Calculated properties

Within PBE, monoclinic Li2 O3 Ti1 (space group C2/c) is found to have a lattice constant a of 5.224 Å, a lattice constant b of 8.634 Å, a lattice constant c of 5.090 Å, a density of 3.435 g/cm³, a mean distance to the nearest neighbour of 1.999 Å and a β of the conventional cell of 112.4 °. As measured, Li2 O3 Ti1 (β, C2/c) has a density of 3.412 g/cm³ (ceramic, biphasic sample, nominal 50 mol% Li2 O3 Ti1 in Li4SiO4, XRD Rietveld refinement).